Calculations on a Zn atom (neighbours O at 1.92, 1.96 and 2.31 Å; H at 1.62 Å; nearest metal Zn at 2.92 Å; 1.62 Å from the defect) at an O vacancy holding one H (charge -1; as H on metal; the missing O was bonded to 4 Zn; nearest metals Zn at 1.8 Å, Zn at 1.8 Å, Zn at 2.0 Å, Zn at 2.2 Å and Ga at 3.1 Å) in amorphous ternary oxide containing gallium and zinc in a mole ratio of 1 to 2 with LAK on r2SCAN geometries (remark: such values missed their lab check; a learned potential made the glass; it may ionize in a larger cell; metals trap two of the electrons, and in HSE06 such forms are almost never as stable as charge +1) yield a ⁶⁷Zn quadrupolar coupling constant C_Q of 37.1 MHz and a quadrupolar asymmetry of 0.63.
With rev-vdW-DF2, we obtain for the reaction CoCp2(g) + 20 N2O(g) → Co(s) + 10 CO2(g) + 5 H2(g) + 20 N2(g) (remark: this method missed its lab check, putting depositions too far uphill) an electronic reaction energy ΔEr of -46.58 eV, a free energy of reaction, ΔGr, at 200 °C and a partial pressure of 1 bar for each gas of -57.59 eV, a free energy of reaction, ΔGr, at 300 °C and a partial pressure of 1 bar for each gas of -59.54 eV and a free energy of reaction, ΔGr, at 400 °C and a partial pressure of 1 bar for each gas of -61.54 eV.
Calculations on the Ca-Si pair (Ca_Y–Si_Y) in bixbyite yttrium oxide (charge -1, spin 1/2, on the Y site with 6 O at a mean 2.28 Å and the Y site with 6 O at a mean 2.28 Å, about C1 symmetry, nucleus: O with 1 Si at 1.66 Å and 3 Y at 2.52 to 2.68 Å, 2.66 Å from the atom with the most spin) with r2SCAN on HSE06 geometries (remark: this charge is never the stable one; in a test radical the isotropic part was over 25% off the all-electron value) yield a ¹⁷O Fermi contact term of -34.5 MHz and a ¹⁷O anisotropic HFCC A_aniso (A∥ = A_iso + 2A_aniso) of -2.05 MHz.
Calculations on Ag at the Mg position (Ag_Mg) in orthorhombic ordered Mg₀.₅Zn₀.₅O (Pmc2₁) (atomically ordered alloy) with DD-RSH-CAM (remark: a charge may not be stable; this method missed its lab check on levels) yield a ZPL position for electron capture by a center of charge 0 of 2.88 eV, a relaxation energy for electron capture in charge state 0 of 1.24 eV, a mean energy of the phonons coupled to electron capture by a center of charge 0 of 62 meV, a Huang–Rhys factor (lower bound) for electron capture in the 0 charge state of 20.1, a classical ΔEb for nonradiative electron capture at charge 0 of 0.54 eV and a peak emission energy Eem for electron capture at charge 0 (if radiative) of 1.64 eV.
Calculations on NaCl-type GaN with 12.5% Li and 25% Si substitution on the cation sublattice (stress-free, Ga₃₀Si₁₂Li₆N₄₈ SQS supercell, one configuration) with r²SCAN (remark: not checked against measurements) yield a cell parameter a of 4.163 angstrom.
With PBE0-D4//rev-vdW-DF2, we obtain for solid Fe(C11H11ClSi) (C11H11ClSi has SMILES C[Si](Cl)(c1ccc[cH-]1)c1ccc[cH-]1) (molecular crystal, s.g. Cc, 2 formula units per primitive cell) (remark: the same calculation in rev-vdW-DF2 missed its lab check on differences between like compounds) a static energy of sublimation ΔE_sub, phonons and molecular vibrations excluded of 91.3 kJ/mol, a Δ_subH at 298 K of 86.4 kJ/mol and a D4 London dispersion contribution to the sublimation energy (no vibrations) of 93.9 kJ/mol.
With r²SCAN, we obtain for Ru-for-W substitution at the CSL interface of tetragonal WSi₂(110) and WC-type TaN(0001) (Ta-terminated) (one impurity atom per 0.71 nm², near-coincidence match of 4:9 surface cells, in-plane rotation 0.2°, misfit accommodated by straining TaN 3.1% and 2.3%) (remark: not checked against measurements; an idealized interface, with no sites tried inside the TaN) a min E_seg vs. substitutional solute in bulk WSi₂ (E_seg < 0: segregation favored) of -1.65 eV.
With r2SCAN+rVV10//rev-vdW-DF2, we obtain for RuH₂(PF₃)₄* dissociation to RuH(PF₃)₄* + H* over Al-precovered, Al-terminated RuAl(100) (14.9 adatoms/nm²) (in-plane cell area 1.61 nm²) (remark: the same calculation in rev-vdW-DF2 missed its lab check on clean surfaces' barriers; the layer is metastable) an Ea from the adsorbed reactant of 0.18 eV and an ETS relative to the gas-phase reactant of -0.49 eV.
With PBEsol, we obtain for the band of the symmetric C-H stretch of CH3 bonded to three Mo (one mode per cell) at the reacting site before the step Me* → CH2* + H* (earlier: Me is adsorbed alone) on clean (110) surface of molybdenum (in-plane cell area of 1.1 nm²) (remark: such values missed their lab check in r2SCAN+rVV10) a harmonic frequency ω of 2616 cm-1.
Calculations on the band of the antisymmetric deformation of CH3 bonded to Si (mixed with the umbrella of CH3 bonded to N; 7 modes per cell) at the reacting site after the step SiMe3(NMe2) → SiMe3* + NMe2* on clean (111) surface of gold (in-plane cell area of 1.2 nm²) with r2SCAN+rVV10 (remark: not checked against measurements; the real surface's full reconstruction is left out; the product may have lower forms) yield an infrared intensity per cell for polarization perpendicular to the surface of 2.9 km/mol.
Calculations on the reaction CO2* → CO* + O* on Si-terminated tetragonal MoSi2(112) precovered with 9.7 CO per nm² (1.24 nm² cell) with harmonic transition-state theory on RPBE//rev-vdW-DF2 (remark: the surface itself rearranges; the layer rearranges into a lower form than its reference; an adsorbed state may be short-lived; the layer has a lower arrangement that the search missed; the layer rearranges into a higher form than its reference, and a lower one may exist; may include a further rebuilding of the surface; the products may have a lower form, or attract; may be too fast, as any rise to the separated fragments isn't counted) yield a lg(k_rev/s⁻¹) at 300 °C, site-normalised, unit coverages of 11.9.
Calculations on iron interstitial embedded in the layer of an unsupported 1T-PtSe₂ monolayer with HSE06 (remark: such values missed their lab check) yield a (+/0) CTL above the VBM of 0.42 eV, a (+/0) CTL below the CBM of 1.56 eV, an ε(+1/0) − E_vac of -5.71 eV, a (0/-) CTL above the VBM of 1.35 eV, a (0/-) CTL below the CBM of 0.62 eV and an ε(0/-1) − E_vac of -4.78 eV.
Calculations on an O atom (bonded to 3 In and 1 Zn; to 2 In and 2 Zn without the defect; 3.58 Å from the defect) at an O vacancy with one H 4.2 Å away (charge +1; as H on metal; the missing O was bonded to 3 In and 1 Zn; the metals nearest to the vacant site are In at 2.0 Å, In at 2.3 Å, In at 2.5 Å, Zn at 2.6 Å and Zn at 2.6 Å) in amorphous ternary oxide containing indium and zinc in a mole ratio of 1 to 1 with HSE06 on r2SCAN geometries (remark: such values missed their lab check; a learned potential made the glass) yield a C_Q(¹⁷O) of -1.29 MHz.
With LAK on r2SCAN geometries, we obtain for an O atom (bonded to 4 In; 3.14 Å from the defect) at an O vacancy with one H 2.1 Å away (charge -1; as H on metal; the missing O was bonded to 3 In; the metals nearest to the vacant site are In at 1.6 Å, In at 1.8 Å, In at 2.1 Å, In at 3.6 Å and In at 3.8 Å) in amorphous In2O3 (remark: such values missed their lab check; a learned potential made the glass; it may ionize in a larger cell; metals trap two of the electrons, and in HSE06 such forms are almost never as stable as charge +1) a C_Q(¹⁷O) of -3.22 MHz.
With RPBE on r2SCAN geometries, we obtain for In diffusion via vacancies in orthorhombic molybdenum mononitride (MoN) (Pnma) (substituting for Mo, with an Mo vacancy partner, cell setting b < c < a) (remark: not checked against measurements; the perfect host can distort, which makes this less sure; a structure wasn't relaxed in its final electronic state; activation energies built on it missed their lab check) an energy barrier for migration parallel to [010] of 3.15 eV, an upper limit of the migration energy within the (100) plane of 3.33 eV, an upper limit on the migration energy for diffusion in all three dimensions of 3.52 eV and an energy of the highest solute–vacancy exchange transition state above the lowest-energy solute–vacancy pair of 0.50 eV.
Calculations on a Zn interstitial defect (Znᵢ) in gallium arsenide (GaAs) (charge state +1, 1 unpaired electron) with PBEsol (remark: from a small supercell, whose images affect the defect strongly) yield a nearest-neighbor Zn–As distance (4 As atoms) of 2.53 angstrom, a Zn–As bond-stretching force constant (4 nearest As neighbours) of 3.0 eV/Å², a nearest-neighbor Zn–Ga distance (6 Ga atoms) of 2.91 angstrom and a Zn–Ga bond-stretching force constant (6 nearest Ga neighbours) of 1.4 eV/Å².
Calculations on the etch step (*Si)SiI3 → *SiI + SiI2(g) (SiI2 leaving; once the site has reacted with 2 HI) on Si(100)-2×1 with the dangling bond of every dimer atom saturated by one H (simulation cell of 1.18 nm²) with transition-state theory on r2SCAN+rVV10 (remark: this method missed its lab check on barriers; the products lie above the transition state) yield a barrier-crossing rate constant at 25 °C, expressed as log10(k/s⁻¹) of -8.4, a barrier-crossing rate constant at 250 °C, expressed as log10(k/s⁻¹) of 0.9 and a barrier-crossing rate constant at 600 °C, expressed as log10(k/s⁻¹) of 5.8.
Calculations on an O atom (bonded to 2 In and 1 Ga; 3.80 Å from the defect) at an O vacancy (charge +2; the missing O was bonded to 1 Ga and 2 Zn; nearest metals Zn at 2.2 Å, Ga at 2.7 Å, Zn at 2.8 Å, Zn at 3.0 Å and Ga at 3.5 Å) in a-InGaZnO₄ obtained at a quenching rate of 3 K ps⁻¹ with r²SCAN (remark: such values missed their lab check; a learned potential made the glass; includes a lasting rearrangement of the glass) yield a C_Q(¹⁷O) of 5.25 MHz and a quadrupolar asymmetry of 0.51.
With r2SCAN+rVV10, we obtain for a single Ag adatom at a type-A step edge (square microfacet) of Ir(111) (remark: this method missed its lab check on barriers) an upper-terrace diffusion barrier (hopping) of 0.117 eV, a diffusion barrier for hopping along the lower step edge of 0.375 eV, an activation energy for hopping down over the step edge, starting at the upper edge of 0.196 eV and a Schwoebel barrier for hopping over the step edge (descent saddle less terrace saddle) of 0.096 eV.
Calculations on cyclo[CH(SiCl₂)CHCHCHCH]* → cyclo[CH(SiCl)CHCHCHCH]* + Cl* on the Si-terminated (110) surface of Mo₅Si₃ with harmonic transition-state theory on rev-vdW-DF2 (remark: this method missed its lab check on barriers; the barrier may be too low, as DFT didn't follow the whole path) yield a base-10 logarithm of the forward reaction rate constant in s⁻¹ at 200 °C of 8.3, a base-10 logarithm of the forward reaction rate constant in s⁻¹ at 300 °C of 9.1, a base-10 logarithm of the forward reaction rate constant in s⁻¹ at 400 °C of 9.7 and a lg(k_rev/s⁻¹) at 300 °C, site-normalised, unit coverages of 5.9.
With r²SCAN, we obtain for an In atom (with a share of the trapped electrons; neighbours O at 2.20, 2.21, 2.23, 2.25 and 2.25 Å; nearest metal In at 2.78 Å; 2.31 Å from the defect) at interstitial H (charge -1; as a hydroxyl; nearest metals Zn at 2.2 Å, In at 2.3 Å, In at 2.6 Å, In at 2.8 Å and In at 3.4 Å) in amorphous ternary oxide containing indium and zinc in a mole ratio of 5 to 1 (remark: not checked against measurements; a learned potential made the glass; it may ionize in a larger cell; metals trap two of the electrons, and in HSE06 such forms are almost never as stable as charge +1; without the cell's charged background, about 0.2 eV higher per unit of positive charge; with the core hole its sign may differ) an initial-state In 1s binding energy relative to the average for indium in the defect-free film of 0.15 eV and a ΔEB(In 1s, initial state) with respect to the same site in the defect-free cell of 0.14 eV.
Calculations on (V_O + H) near the interface of monolayer MoS₂ with an overlying amorphous SiO₂ film (1.8 angstroms inside the SiO₂ (amorphous) from interface 1) with r2SCAN+rVV10 (remark: one site in one model; a metastable level in HSE06; the passivant doesn't stay bonded at the defect; includes a wider rearrangement of the stack; an unsure charge correction; the same calculation in HSE06 missed its lab check) yield an ε(+3/+2) − E_VBM (monolayer MoS₂) of 0.56 eV.
Calculations on Ta at the Sb position (Ta_Sb) in monoclinic BiSbTe₃ (P2/m) (atomically ordered alloy) with G0W0@r2SCAN + r2SCAN+rVV10 relaxation energies (remark: an unsure finite-size correction; spin-orbit coupling matters here, and is left out; less sure for a partly filled d or f shell; a charge may not be stable; not converged with the cell's size; not checked against measurements) yield a (2+/+) CTL above the VBM of 0.50 eV.
Calculations on NaCl-type AlN with 4.17% Ga and 4.17% Y substitution on the cation sublattice (stress-free, Al₄₄Ga₂Y₂N₄₈ SQS supercell, one configuration) with r2SCAN+rVV10 (remark: this method missed its lab check) yield an energy relative to the wurtzite-type (B4) structure of 355.4 meV per formula unit.
With r2SCAN+rVV10, we obtain for the reaction TiCl3* → TiCl2* + Cl* (further dissociation; following TiCl4 → TiCl3* + Cl*; the grafted Ti is bonded to two O of the surface) on bare HfO₂(1̄11) slab of the monoclinic polymorph (A = 1.31 nm² per surface cell) (remark: not checked against measurements) a ΔE_rxn of -0.11 eV.
Calculations on the Li-O pair (Li_Al–O_N) in aluminum nitride (AlN) (charge +1, spin 1, about Cs symmetry, nucleus: Al with 4 N at 1.87 to 1.92 Å, 1.92 Å from the atom with the most spin, mean of 2 alike) with r2SCAN on HSE06 geometries (remark: the isotropic part lacks core polarization) yield a ²⁷Al Fermi contact coupling A_iso of -11.9 MHz and a ²⁷Al anisotropic hyperfine constant b (A∥ = a + 2b) of 0.83 MHz.
Calculations on the Al-Ta pair (Al_Sn–Ta_Sn) in rutile tin dioxide (charge +1, spin 1/2, about Cs symmetry, nucleus: Sn with 6 O at 2.07 to 2.08 Å, 4.6 Å from the atom with the most spin) with DD-PBE0 on HSE06 geometries (remark: the isotropic part lacks core polarization) yield an isotropic ¹¹⁹Sn hyperfine coupling constant A_iso of 16.4 MHz and an axial component b of the tin-119 hyperfine tensor (A∥ = A_iso + 2b) of 0.40 MHz.
Calculations on Fe at the Si position (Fe_Si) in zinc-blende Si₀.₅Ge₀.₅ (an ordered alloy, charge 0, spin 2, about C3v symmetry, nucleus: Si with 4 Ge at 2.39 to 2.40 Å, 7.86 Å from the atom with the most spin, mean of 6 alike) with PBEsol on HSE06 geometries (remark: not a gapped ground state in this method; the isotropic part lacks core polarization) yield a ²⁹Si isotropic hyperfine coupling constant of -1.46 MHz and a b(²⁹Si) (A∥ = a + 2b) of -0.39 MHz.
With PBEsol, we obtain for the Ru adatom on pseudomorphic 2 ML Cu/W(110) (remark: not checked against measurements; the adatom is metastable, as it's lower once it enters or rearranges the surface; it may sink or react before it hops; the adatom is partly embedded, or the surface buckles under it; functionals disagree on its spin; the added element's arrangement is assumed) an energy barrier for the exchange mechanism with a surface atom of 0.366 eV.
With r2SCAN+rVV10, we obtain for one adsorbed B atom on an Ag(100) substrate (remark: not checked against measurements) an energy change on adsorbing an isolated atom on the surface (negative if bound) of -4.235 eV.
With r2SCAN + Landauer transport, we obtain for the θ-CuAl₂ (112)[11̄0] symmetric tilt grain boundary with Zn replacing Cu (solute coverage 1.21 atoms/nm²) (remark: this method missed its lab check on pure metals' clean boundaries; may include another fault beside the boundary; a lower structure may exist; may not be converged) a ΔRA relative to the clean boundary of 0.002 fΩ m², a Sharvin-corrected specific resistance of 0.590 fΩ m², a ⟨R⟩, average electron reflection probability of 37.0 % and a specific Landauer conductance (per unit area) of 0.6268 ×10¹⁵ S/m².
With r2SCAN+rVV10, we obtain for a short-circuited Mo(110)/Hf₀.₅Zr₀.₅O₂(001)/Mo(110) capacitor with a polar Pca2_1 film (8 cation planes thick, ordered alloy, bcc Mo strained to fit the film, abrupt single-domain model, polarization counted from cubic fluorite, with Zr in place of all the outermost cations at its top interface, polarized away from the top interface, at the interface that the polarization points toward) (remark: not checked against measurements; the film reconstructed here) an interlayer spacing between the last cation layer of the film and the first electrode layer of 2.58 angstrom, a buckling of the first electrode layer of 0.30 angstrom, a net Bader charge on the half of the electrode adjacent to the interface of 0.41 e/nm², an average Bader charge of the film's outermost O atoms of -1.26 e and a maximum O–cation rumpling at the film's termination (positive for O outward) of 1.11 angstrom.